compound & space group & functional & lowest optical-branch frequency at the BZ center (negative for an imaginary mode) [cm^-1] \\
\hline
nickel monoaluminide & P-6m2, #187 & PET-OMat-S (machine-learned potential) & 226.3 \\